Calculated properties

Q: What does r2SCAN give for Ba2PdPt3Ga4 (space group P-4m2)?
A: The Ga 4s electron count per atom (filled states) is 1.4, the mean energy of the filled gallium 4s states measured from the Fermi level is -6.37 eV, the Ga 4p electron count per atom (filled states) is 2.2 and the mean energy of the filled gallium 4p states measured from the Fermi level is -3.17 eV.